Computed values

With r²SCAN+U, we obtain for rhombohedral SmMoO₃ [R-3, No. 148] (remark: 4f levels left out) a calculated Eg^dir of 3.41 eV.
With HSE06, we obtain for HgAl2SiSb4 [I-4] a calculated Eg^dir of 0.74 eV.
With HSE06, we obtain for orthorhombic InGaSe₂S [Cmc2₁, No. 36] a calculated Eg^dir of 1.81 eV.
Calculations on rhombohedral KTlBi₂Te₄ [R-3m, No. 166] with HSE06 yield a calculated Eg^dir of 1.02 eV.
With HSE06, we obtain for tetragonal MgBeSe₂ [I-42d, No. 122] a calculated Eg^dir of 3.65 eV.
With r²SCANh, we obtain for rhombohedral ScGaO₃ [R-3, No. 148] a calculated Eg^dir of 5.98 eV, a ρ of 5.12 g/cm³ and a decomposition energy (negative if stable) of 57 meV/atom.
Calculations on hexagonal hafnium monoxide (HfO) [P-62m, No. 189] with HSE06 yield a calculated Eg^dir of 0.48 eV.
With HSE06, we obtain for orthorhombic TiWO₅ [Amm2, No. 38] (no spin) a calculated Eg^dir of 1.20 eV and a ρ of 5.78 g/cm³.
Calculations on orthorhombic KGaAs₄ [Pnma, No. 62] with HSE06 yield a calculated Eg^dir of 0.87 eV.
Calculations on hexagonal La₅Si₃O₁₃ [P6₃/m, No. 176] with HSE06 yield a calculated Eg^dir of 0.84 eV.
With r²SCANh, we obtain for rhombohedral TlLaO₂ [R-3m, No. 166] a calculated Eg^dir of 2.82 eV, a calculated Eg^SOC of 2.69 eV, a ρ of 8.09 g/cm³ and a decomposition energy (negative if stable) of 122 meV/atom.
Calculations on Zn3Sn4O7 [Cmc21] with HSE06 yield a calculated Eg^dir of 2.98 eV, a calculated Eg^SOC of 2.97 eV, a ρ of 5.41 g/cm³ and a decomposition energy (negative if stable) of 46 meV/atom.